Within r2SCAN with HSE06's shift, amorphous Sb57Ga5Se38 (remark: a learned potential made the glass; this method failed a lab check: Tauc gap, between like materials) is found to have a theoretical optical band gap (Tauc) of 0.582 eV. Within r2SCAN with HSE06's shift, amorphous Al85Si9Hf6 oxide (remark: a learned potential made the glass) is found to have a theoretical optical band gap (Tauc) of 5.96 eV and a refractive index at 633 nm of 1.694. a-Ge–As–Sb–Se (25 at.% Ge, 14 at.% As, 17 at.% Sb and 44 at.% Se) was studied in r2SCAN with HSE06's shift (remark: a learned potential made the glass; this method failed a lab check: Tauc gap, between like materials), where its theoretical optical band gap (Tauc) equals 0.810 eV. Within r2SCAN with HSE06's shift, a-In–Ge–Se (20 at.% In, 25 at.% Ge and 55 at.% Se) (remark: a learned potential made the glass; this method failed a lab check: Tauc gap, between like materials) is found to have a theoretical optical band gap (Tauc) of 1.03 eV. Within r2SCAN with HSE06's shift, a-Si0.5B0.39Ba0.11Ox (remark: a learned potential made the glass) is found to have a theoretical optical band gap (Tauc) of 6.80 eV and a refractive index at 633 nm of 1.519. Within r2SCAN with HSE06's shift, a-Sn0.61Ga0.32Zn0.07Ox (remark: a learned potential made the glass) is found to have a theoretical optical band gap (Tauc) of 2.49 eV and a refractive index at 633 nm of 2.030. Within r2SCAN with HSE06's shift, amorphous Hf85Pb15 oxide (remark: a learned potential made the glass) is found to have a theoretical optical band gap (Tauc) of 4.46 eV and a refractive index at 633 nm of 2.132. Within r2SCAN with HSE06's shift, a-HfZrSiOx (Hf:Zr:Si = 72:21:7) (remark: a learned potential made the glass) is found to have a theoretical optical band gap (Tauc) of 5.33 eV and a refractive index at 633 nm of 2.077. a-Al0.39Ta0.36Ti0.25Ox was studied in r2SCAN with HSE06's shift (remark: a learned potential made the glass), where its theoretical optical band gap (Tauc) equals 4.30 eV and its refractive index at 633 nm equals 2.022. Within r2SCAN with HSE06's shift, a-Hf0.4Zr0.35Al0.25Ox (remark: a learned potential made the glass) is found to have a theoretical optical band gap (Tauc) of 5.38 eV and a refractive index at 633 nm of 2.044. amorphous W40Pb36Te24 oxide was studied in r2SCAN with HSE06's shift (remark: a learned potential made the glass), where its theoretical optical band gap (Tauc) equals 3.83 eV and its refractive index at 633 nm equals 2.167. a-Si0.73P0.27Ox was studied in r2SCAN with HSE06's shift (remark: a learned potential made the glass), where its theoretical optical band gap (Tauc) equals 7.65 eV and its refractive index at 633 nm equals 1.489. a-Si-B-Ca-O-N (cation ratio Si:B:Ca = 70:23:7, N/(N+O) = 0.19) was studied in r2SCAN with HSE06's shift (remark: a learned potential made the glass), where its theoretical optical band gap (Tauc) equals 5.91 eV and its refractive index at 633 nm equals 1.584. a-In0.57Si0.3W0.13Ox was studied in r2SCAN with HSE06's shift (remark: a learned potential made the glass), where its theoretical optical band gap (Tauc) equals 3.96 eV and its refractive index at 633 nm equals 1.878. Within r2SCAN with HSE06's shift, a-Ge–As–Te (21 at.% Ge, 24 at.% As and 55 at.% Te) (remark: a learned potential made the glass; this method failed a lab check: Tauc gap, between like materials) is found to have a theoretical optical band gap (Tauc) of 0.711 eV. amorphous La49Zr24Sr21Hf6 oxide was studied in r2SCAN with HSE06's shift (remark: a learned potential made the glass), where its theoretical optical band gap (Tauc) equals 5.15 eV and its refractive index at 633 nm equals 2.026. amorphous Ta46Ti31W23 oxide was studied in r2SCAN with HSE06's shift (remark: a learned potential made the glass), where its theoretical optical band gap (Tauc) equals 4.18 eV and its refractive index at 633 nm equals 2.093. Within r2SCAN with HSE06's shift, a-Ge–Se–S (14 at.% Ge, 58 at.% Se and 28 at.% S) (remark: a learned potential made the glass; this method failed a lab check: Tauc gap, between like materials) is found to have a theoretical optical band gap (Tauc) of 1.92 eV. Within r2SCAN with HSE06's shift, a-ZrSiOx (Zr:Si = 74:26) (remark: a learned potential made the glass) is found to have a theoretical optical band gap (Tauc) of 5.30 eV and a refractive index at 633 nm of 2.006. a-HfMgLaOx (Hf:Mg:La = 82:10:8) was studied in r2SCAN with HSE06's shift (remark: a learned potential made the glass), where its theoretical optical band gap (Tauc) equals 5.60 eV and its refractive index at 633 nm equals 2.073. amorphous Ge22In13Te42Se23 was studied in r2SCAN with HSE06's shift (remark: a learned potential made the glass; this method failed a lab check: Tauc gap, between like materials), where its theoretical optical band gap (Tauc) equals 0.725 eV. a-Hf0.55Zr0.38Pb0.07Ox was studied in r2SCAN with HSE06's shift (remark: a learned potential made the glass), where its theoretical optical band gap (Tauc) equals 4.86 eV and its refractive index at 633 nm equals 2.148. Within r2SCAN with HSE06's shift, amorphous Ti64Ta36 oxide (remark: a learned potential made the glass) is found to have a theoretical optical band gap (Tauc) of 4.09 eV and a refractive index at 633 nm of 2.315. amorphous germanium-tellurium (30 at.% Ge and 70 at.% Te) was studied in r2SCAN with HSE06's shift (remark: a learned potential made the glass; this method failed a lab check: Tauc gap, between like materials), where its theoretical optical band gap (Tauc) equals 0.578 eV. Within r2SCAN with HSE06's shift, a-Hf-Sc-O-N (cation ratio Hf:Sc = 53:47, N/(N+O) = 0.13) (remark: a learned potential made the glass) is found to have a theoretical optical band gap (Tauc) of 4.08 eV and a refractive index at 633 nm of 2.195. Within r2SCAN with HSE06's shift, a-Al-Si-Zr-O-N (cation ratio Al:Si:Zr = 59:22:19, N/(N+O) = 0.5) (remark: a learned potential made the glass) is found to have a theoretical optical band gap (Tauc) of 3.90 eV and a refractive index at 633 nm of 2.048. Within r2SCAN with HSE06's shift, a-SnZrZnOx (Sn:Zr:Zn = 80:14:6) (remark: a learned potential made the glass) is found to have a theoretical optical band gap (Tauc) of 2.75 eV and a refractive index at 633 nm of 2.078. Within r2SCAN with HSE06's shift, a-Ge–Se (48 at.% Ge and 52 at.% Se) (remark: a learned potential made the glass; this method failed a lab check: Tauc gap, between like materials) is found to have a theoretical optical band gap (Tauc) of 0.978 eV. Within r2SCAN with HSE06's shift, amorphous Al64La28Nb8 oxide (remark: a learned potential made the glass) is found to have a theoretical optical band gap (Tauc) of 4.71 eV and a refractive index at 633 nm of 1.846. a-Si0.68Ba0.32Ox was studied in r2SCAN with HSE06's shift (remark: a learned potential made the glass), where its theoretical optical band gap (Tauc) equals 6.14 eV and its refractive index at 633 nm equals 1.631. Within r2SCAN with HSE06's shift, a-Si0.37P0.27B0.21Al0.15Ox (remark: a learned potential made the glass) is found to have a theoretical optical band gap (Tauc) of 7.57 eV and a refractive index at 633 nm of 1.500. a-Zr0.48La0.26Si0.14Ti0.12Ox was studied in r2SCAN with HSE06's shift (remark: a learned potential made the glass), where its theoretical optical band gap (Tauc) equals 4.57 eV and its refractive index at 633 nm equals 2.076.